DFT results

Formula  Case  Functional  Remark  Result
tetragonal (P42/nmc) ZrO2 with C on 3.12% of the cation sites  stress-free, one quasi-random Zr31CO64 cell  DFT (PBEsol)  the same calculation in r2SCAN+rVV10 missed its lab check; the cell is held, and may deform if free  tr(ε^S)/3 (static, relative) 49.8; lowest principal clamped static permittivity ε^S 22.4; ε2^S (static, ε1^S ≤ ε2^S ≤ ε3^S, principal values) 51.1; greatest principal value of the static relative permittivity tensor at zero strain change 75.8
monoclinic (P21/c) ZrO2 with Lu on 3.12% of the cation sites and Ta on 3.12% of the cation sites  stress-free, one quasi-random Zr30LuTaO64 cell  r2SCAN+rVV10  -  tr(ε^S)/3 (static, relative) 19.9; lowest principal clamped static permittivity ε^S 16.1; ε2^S (static, ε1^S ≤ ε2^S ≤ ε3^S, principal values) 20.9; greatest principal value of the static relative permittivity tensor at zero strain change 22.6
Ruddlesden-Popper-type Ba2TiO4  stress-free, space group I4/mmm, the ideal Ruddlesden-Popper cell's axes a ≤ b, single domain at 0 K and fixed strain  DFT (LDA)  the same calculation in r2SCAN+rVV10 missed its lab check; functionals disagree over twofold along one direction; functionals give different space groups  ⟨εs⟩ 227; static relative permittivity along the a axis 331; εb(0) 331; static εr along c 19.8
HfO2:Ti (6.25 cat%) in the monoclinic P21/c phase  clamped to the polar phase's (001) plane at +3% biaxial strain, in its own lowest orientation, one quasi-random Hf30Ti2O64 cell  DFT (LDA)  not checked against measurements  tr(ε^S)/3 (static, relative) 18.8; out-of-plane static dielectric constant at constant strain, long and twofold axes lying in the film plane 21.3; average high-frequency dielectric constant ε∞ 5.10; lowest principal clamped static permittivity ε^S 15.6; ε2^S (static, ε1^S ≤ ε2^S ≤ ε3^S, principal values) 19.3; greatest principal value of the static relative permittivity tensor at zero strain change 21.4
rutile TiO2  (100) film strained 25% of the way to the lattice of RhO2, space group Pnnm, the ideal rutile cell's axes, single domain at 0 K and fixed strain  DFT (LDA)  the same calculation in r2SCAN+rVV10 missed its lab check; functionals disagree on whether it's polar; undoped rutile TiO2 comes out much too soft  ⟨εs⟩ 362; zero-frequency dielectric constant for E ⊥ film plane 251; static relative permittivity along the a axis 251; εb(0) 233; static εr along c 600
TiO2 (rutile phase, 8-f.u. supercell, 1 Ti replaced with Ge)  (001) film at -2% biaxial strain, space group C2/m, the ideal rutile cell's axes a ≤ b, single domain at 0 K and fixed strain  DFT (PBEsol)  the same calculation in r2SCAN+rVV10 missed its lab check; undoped rutile TiO2 comes out much too soft  ⟨εs⟩ 132; zero-frequency dielectric constant for E ⊥ film plane 162; static relative permittivity along the a axis 118; εb(0) 118; static εr along c 162
tetragonal P42/nmc Hf0.5Zr0.5O2  clamped to the polar phase's (111) plane at -2% biaxial strain, in its own lowest orientation, one quasi-random Hf16Zr16O64 cell  DFT (r2SCAN)  the same calculation in r2SCAN+rVV10 missed its lab check; the tetragonal cell is distorted, and is tetragonal only on average  tr(ε^S)/3 (static, relative) 23.5; static κ normal to the film at fixed strain, fourfold axis about 55° off the film normal 19.0; lowest principal clamped static permittivity ε^S 16.3; ε2^S (static, ε1^S ≤ ε2^S ≤ ε3^S, principal values) 22.2; greatest principal value of the static relative permittivity tensor at zero strain change 31.9
TiO2 (anatase, 8 f.u. cell, 1 Sn in place of Ti)  (001) film at +2% biaxial strain, space group P-42m, the ideal anatase cell's axes a ≤ b, single domain at 0 K and fixed strain  DFT (LDA)  the same calculation in r2SCAN+rVV10 missed its lab check; functionals disagree on whether it's polar  ⟨εs⟩ 81.9; zero-frequency dielectric constant for E ⊥ film plane 23.4; static relative permittivity along the a axis 111; εb(0) 111; static εr along c 23.4